Simulation summary

HISS predicts that Mg<sub>Hf</sub> in monoclinic HfO<sub>2</sub> (net spin 1 μB at charge -1 and 0 μB at charge -2) (remark: one charge is never the lowest (negative U); the host also self-traps holes; such values missed their lab check) has a vertical transition energy for radiative hole capture, initial charge state -2 of 0.18 eV and a vertical optical transition energy for hole ionization at q = -1 of 3.20 eV.